{"compound": "C15H16N2O3", "space_group": "P-1", "method": "r2SCAN+rVV10", "volume [Å³/atom]": 9}